First-principles data

Formula  Symmetry  Functional  Formation energy [eV atom⁻¹]
OsRe2Zr3Si2B  Amm2  r2SCAN  -0.79
MoPd2  P63/mmc  r2SCAN  -0.02